Calculated properties

The (101) surface plane of ice VIII (H2O) in I4_1/amd, #141 was studied in r2SCAN, where its IP equals 8.31 eV.

Mg2(SO4)S in Pna2_1, #33 was studied in r2SCAN, where its volumetric mass density equals 2.31 g cm⁻³, its decomposition energy (negative if stable) equals 115 meV per atom and its atomisation energy per atom equals 4.52 eV per atom.

Within r²SCAN+rVV10, Ni2SeS in P-6m2 is found to have a calculated minimum direct band gap of 0.64 eV.

Within r2SCAN, Fe4TlSb12 in Im-3, #204 is found to have a net magnetic moment μ of 0.00 μ_B/atom.

Within r2SCAN, the PbNiO3 (110) surface in Fd-3m, #227 (remark: perhaps lowered by a distortion) is found to have a γ_surf of 0.40 J/m2.

Li2BaSiO4 in P6_3cm, #185 was studied in HSE06, where its calculated VBM–CBM gap equals 6.31 eV.

BaAg2MnO6 in P1 was studied in r2SCAN, where its ΔH_f equals -1.36 eV per atom.

Within r²SCAN+rVV10, CaIn2Sb2 in R-3m is found to have a volumetric mass density of 5.36 g cm⁻³, a decomposition energy (negative if stable) of -11 meV per atom, an atomisation energy per atom of 3.17 eV per atom and a DOS at the Fermi level of 0.04 per eV per atom.

Within r²SCAN+rVV10, the (431) surface of Cs4SiTe4 in P-43m is found to have a γ_surf of 0.18 J/m2.

Within r2SCAN, V6InGa in Pm-3 is found to have a G-modulus of 61 GPa and a Young's modulus E of 157 GPa.

tetragonal BaCu2S2 (temperature: 300) was studied in self-consistent phonons (a learned potential corrected by r²SCAN+rVV10, on DFT's structure as the potential relaxed it when warm), where its minimum static SCPH frequency in the supercell at 300 K with a machine-learned potential corrected to r2SCAN equals 29 cm-1, its lowest static phonon frequency among unit-cell-doubling modes at 300 K from SCPH using an r²SCAN-corrected interatomic potential equals 49 cm-1, its static ω(Γ) of the lowest optical branch at T = 300 K (SCPH, ML potential corrected to r2SCAN) equals 73 cm-1, its static ω of the lowest optical phonon at Γ (if polar, T = 300 K, SCPH, r²SCAN-corrected ML potential) equals 73 cm-1, its degree of anharmonicity at 300 K with zero-point vibrations included (SCPH, ML potential corrected to r2SCAN) equals 0.40 and its SCPH lattice vibrational free energy at 300 K (r2SCAN-corrected machine-learned force field) equals -35.9 meV per atom.

RuWO6 in R-3, #148 was studied in r²SCAN+rVV10, where its net magnetic moment μ equals 0.00 μ_B/atom.

the ScVTe2 (10-11) surface in P-3m1, #164 was studied in r²SCAN+rVV10, where its work function equals 3.93 eV.

V3W5Cu2 in P-1, #2 was studied in r2SCAN (remark: the magnetic order is undecided), where its net magnetic moment μ equals 0.04 μ_B/atom.

Co3Ni in I4/mmm, #139 (double counting: fixed, bands: r2scan, kelvin: 600) was studied in r²SCAN+DMFT at 600 K with a fixed double counting, paramagnetic, where its paramagnetic DMFT band gap equals 0.0 eV.

CuRuO3 in Cmmm was studied in r2SCAN, where its net magnetic moment μ equals 0.00 μ_B/atom.